{"compound": "amorphous InGaZnO4 of low density (5.53 g/cm³)", "system": "O atom (neighbours Ga at 1.81 Å (which has 4 O), Ga at 1.86 Å (3 O), In at 2.14 Å (6 O); 3.06 Å from the defect) at an O vacancy (charge 0; the missing O was bonded to 1 Ga and 2 Zn; nearest metals Ga at 1.4 Å, Zn at 1.8 Å, Ga at 2.9 Å, Zn at 3.1 Å and Ga at 3.8 Å), 1 eV broadening, energy scale calibrated to ZnO's measured peak", "method": "r²SCAN with half a core hole", "remark": "not checked against measurements; a learned potential made the glass", "O K-edge XANES peak height (absolute cross section, peak 1 of 4) [Mb]": 0.59, "maximum cross-section σ_max of O K-edge absorption peak 2 of 4 [Mb]": 0.81, "O K-edge XANES intensity at the top of peak 3 of 4 (as a cross section) [Mb]": 1.22, "O K-edge absorption cross section at the 4th of 4 peaks [Mb]": 0.47}
{"compound": "a-In-Ga-O (cation ratio In:Ga = 3:1)", "system": "O atom (of a hydroxyl; neighbours In at 2.19 Å (which has 6 O), In at 2.24 Å (6 O), In at 2.48 Å (6 O); H at 0.979 Å; 0.98 Å from the defect) at interstitial H (charge +1; as a hydroxyl; nearest metals In at 2.5 Å, In at 2.7 Å, In at 2.9 Å, In at 3.0 Å and In at 3.1 Å), 1 eV broadening, energies calibrated against the measured ZnO peak", "method": "r²SCAN with half a core hole", "remark": "not checked against measurements; a learned potential made the glass", "O K-edge XANES peak height (absolute cross section, peak 1 of 3) [Mb]": 0.77, "maximum cross-section σ_max of O K-edge absorption peak 2 of 3 [Mb]": 0.99, "O K-edge XANES intensity at the top of peak 3 of 3 (as a cross section) [Mb]": 0.99}